Computed values

1. one Si guest atom on a free-standing graphene sheet with a one-ring, six-atom pore whose 6 pore-edge carbons each hold one F: r²SCAN+rVV10 (remark: r2SCAN+rVV10 missed the one such barrier measured) transition-state energy for permeation relative to the free atom -0.94 eV, transition-state energy for passing through, relative to an adatom on the pristine sheet -0.38 eV
2. one Cl atom on free-standing graphene with a divacancy whose 4 rim atoms are replaced by N and O in turn: r²SCAN+rVV10 (remark: r2SCAN+rVV10 missed the one such barrier measured; bonds of the sheet break open) transition-state energy for permeation relative to the free atom 1.37 eV, energy relative to ½ Cl$_{2}$ at the transition state for passing through 2.66 eV, transition-state energy for passing through, relative to an adatom on the pristine sheet 2.25 eV
3. one S guest atom on a free-standing graphene sheet with a one-ring, six-atom pore whose 6 pore-edge carbons each hold one F: rev-vdW-DF2 on r²SCAN+rVV10 geometries (remark: r2SCAN+rVV10 missed the one such barrier measured; partly strain, at r2SCAN+rVV10's lattice constant) transition-state energy for permeation relative to the free atom 0.32 eV, transition-state energy for passing through, relative to an adatom on the pristine sheet 1.16 eV
4. one Cr atom on free-standing monolayer 1H-WS2 with two neighbouring empty S columns: RPBE on r²SCAN+rVV10 geometries (remark: the same calculation in r2SCAN+rVV10 missed its lab check) transition-state energy for penetration relative to the free atom -0.06 eV
5. lone vanadium atom on a free-standing one-layer 1H-MoTe$_{2}$ membrane with one missing Te atom in the top face: HSE06+rVV10 on r²SCAN+rVV10 geometries (remark: the same calculation in r2SCAN+rVV10 missed its lab check; the top is a crossing of two electronic states) transition-state energy for penetration relative to the free atom -2.33 eV, energy relative to an adatom on the pristine sheet at the transition state for passing through -0.68 eV
6. isolated In atom on a suspended pristine InSe monolayer: r²SCAN+rVV10 (remark: this method missed its lab check; may not be converged) transition-state energy for penetration relative to the free atom 0.49 eV